DFT results

With BEEF-vdW on rev-vdW-DF2 geometries, we obtain for an ordered monolayer of the phosphonic acid C18H39O3P (R-PO(OH)2 → RPO3* + H2, R = octadecyl) on adsorbate-free Mo(110) surface (packing density 4.09 molecules/nm², 2 per supercell) (remark: not checked against measurements) a per-molecule reaction energy ΔE_r (from the uncoated surface and gaseous reactant, ΔE_r < 0 favorable) of -4.02 eV and a bare-substrate work function of 4.80 eV. Calculations on interstitial hydrogen near the interface between GeO2 and Ge(001) (6.3 Å into Ge from interface 1, 2 Ge bonds at q = +1, 1 Ge bonds at q = -1) with HISS (remark: one site in one model; shallow levels aren't counted; its depth differs with its charge) yield an equilibrium charge state at E_F = E_VBM of Ge of 1 e and a q at E_F = E_CBM of Ge of -1 e. With HSE06 on r2SCAN geometries, we obtain for an In atom (bonded to 5 O; 3.28 Å from the defect) at interstitial H (charge -1; as a hydroxyl; nearest metals In at 2.6 Å, Ga at 2.6 Å, Ga at 3.1 Å, In at 3.3 Å and Ga at 3.4 Å) in amorphous InGaZnO4 of low density (5.53 g/cm³) (remark: such values missed their lab check, which had only other elements; a learned potential made the glass; metals trap two of the electrons, and in HSE06 such forms are almost never as stable as charge +1) a ¹¹⁵In quadrupole coupling C_Q (eQV_zz/h) of 345 MHz. Calculations on an isolated pair of neutral Tc and Bi atoms (lowest electronic state found, spin-unrestricted) with scalar-relativistic ωB97M-V (remark: unlike r2SCAN's) yield a difference between the numbers of majority- and minority-spin electrons at 0.5 Å of 2, a difference between the numbers of majority- and minority-spin electrons at 1 Å of 0.00, a difference between the numbers of majority- and minority-spin electrons at 1.5 Å of 0.00, a difference between the numbers of majority- and minority-spin electrons at 2.2 Å of 2 and a difference between the numbers of majority- and minority-spin electrons at 2.4 Å of 2. With r²SCAN, we obtain for antipolar orthorhombic Pbca Hf0.5Zr0.5O2 with a silicon cation fraction of 6.25% (film constrained in plane to the (001) net of the polar phase, biaxially strained by +3%, own lowest-energy orientation, alloy modeled by one Hf15Zr15Si2O64 SQS) (remark: not checked against measurements) a min(a_pc, b_pc, c_pc) of 4.892 Å, a middle pseudocubic lattice parameter of 5.185 Å and a longest pseudocubic lattice constant of 5.479 Å. With HSE06-D3(BJ) on r2SCAN+rVV10 geometries, we obtain for a single C atom on a freestanding 1H-WS2 monolayer with one S vacancy in the top surface (remark: r2SCAN+rVV10 missed the one such barrier measured; bonds of the sheet break open; only between two bound sites, not for getting free; partly strain, at r2SCAN+rVV10's lattice constant) a barrier to pass through the sheet from where it lands (from above) of 5.29 eV and a barrier to pass through the sheet from where it lands (from below) of 0.95 eV. Calculations on the reaction [C4H9O]* + Ru(tmm)(CO)3 → [C4H9O]Ru(tmm)(CO)2* + CO (Ru(tmm)(CO)3 = tricarbonyl(trimethylenemethane)ruthenium) at a full inhibitor layer of butanal (bound by butanal + H* → C4H9O*; 3.0 per nm²) on hydroxylated m-ZrO2(-111) with 4.5 × 10¹⁴ bridging OH/cm² (cell footprint 1.33 nm²) with HSE06-D3(BJ)//r2SCAN+rVV10 (remark: not checked against measurements; an unconfirmed saddle) yield a TS energy relative to separated reactants of 1.57 eV and an activation barrier from the adsorbed state of 2.20 eV. With r²SCAN, we obtain for the tetragonal polymorph of ZrO2 (P42/nmc) with germanium replacing 6.25% of the host cations (film constrained in plane to the (111) net of the polar phase, biaxially strained by +1%, own lowest-energy orientation, alloy modeled by one Zr30Ge2O64 SQS) (remark: the same calculation in r2SCAN+rVV10 missed its lab check) an ε_r^S (static, mean) of 41.5, a static permittivity normal to the film at fixed strain, with its fourfold axis at about 55° to the film's normal of 34.3, a lowest principal static κ at fixed strain of 19.0, an intermediate principal static dielectric constant (strain-clamped) of 43.6 and a largest principal low-frequency dielectric constant, clamped (fixed strain) of 61.9. With B2GP-PLYP-D3(BJ)//ωB97X-D3(BJ), we obtain for electron-impact ion-pair formation from gas-phase C3F8 producing C2F5⁻ and CF3⁺ (parent molecule: octafluoropropane) (remark: not checked against measurements) a thermodynamic threshold (T = 0 K) of 11.08 eV. Calculations on (111) cleavage through a layer of interstitial H in copper (#225) (6.03 H atoms/nm² (1 per 3 primitive surface cells), charge-neutral supercell, cleaved between atomic layers 2.06 Å apart) with r²SCAN yield a decohesion stress at 0.25 Å opening without atomic relaxation of 16.6 GPa, a decohesion stress at 0.45 Å opening without atomic relaxation of 19.3 GPa, a decohesion stress at 0.65 Å opening without atomic relaxation of 18.0 GPa, a decohesion stress at 0.9 Å opening without atomic relaxation of 14.5 GPa, a decohesion stress at 1.4 Å opening without atomic relaxation of 8.12 GPa and a decohesion stress at 2.2 Å opening without atomic relaxation of 2.45 GPa. Calculations on B-doped wurtzite GaN with B on 16.7% of cation sites ((0001)-oriented film at +2% biaxial strain, single Ga40B8N48 special quasirandom structure) with HSE06 on r2SCAN+rVV10 geometries (remark: this method missed its lab check) yield a theoretical bandgap energy (counting any defect levels) of 3.07 eV. With RPBE//r2SCAN+rVV10, we obtain for the reaction OH(surface) + HF(g) → F(surface) + H2O(g) on (0001)-oriented 4H-SiC bearing a single OH on every first-layer Si, following ligand exchange of OH for F at an areal density of 6.1 × 10¹⁴ cm⁻² (simulation cell with a 0.98 nm² cross-section parallel to the surface) (remark: r2SCAN+rVV10 missed its lab check on metals; on the hexagonally stacked one of this polytype's two terraces; the starting surface has a lower form) a ΔE_r averaged over coverage from 0 to this value of -0.35 eV and a mean differential reaction energy over the coverage step from 3.1 per nm² to this coverage of -0.35 eV.